First-principles data

crystal & symmetry & method & result \\
\hline
Ga$_3$RhLa$_4$ & Pmm2, No. 25 & r2SCAN meta-GGA & field gradient Vzz (Rh) -9.29 ×10²¹ V/m²; field gradient's asymmetry (Rh) 0.58 \\
C14H18Cl2CrN2 & P-1 & r2SCAN+rVV10 & field gradient Vzz (N) -5.84 ×10²¹ V/m²; field gradient's asymmetry (N) 0.12; quadrupole coupling size (N) 2.89 MHz; highest NQR line (N) 2.25 MHz; field gradient Vzz (Cr) 5.45 ×10²¹ V/m²; field gradient's asymmetry (Cr) 0.39 \\
Sc3FeAl3Si2 & P-62m & r2SCAN meta-GGA & field gradient Vzz (Sc) 1.08 ×10²¹ V/m²; field gradient's asymmetry (Sc) 0.38; quadrupole coupling size (Sc) 5.76 MHz; highest NQR line (Sc) 1.22 MHz; field gradient Vzz (Fe) -0.94 ×10²¹ V/m²; field gradient's asymmetry (Fe) 0.00 \\
Fe$_2$NbB$_2$ & I4/mmm, No. 139 & r2SCAN meta-GGA & field gradient Vzz (B) -0.37 ×10²¹ V/m²; field gradient's asymmetry (B) 0.00; quadrupole coupling size (B) 0.363 MHz; highest NQR line (B) 0.181 MHz \\